FeCoBe2 (#139) was studied in DFT-r2SCAN, where its calculated band gap equals 0.00 eV.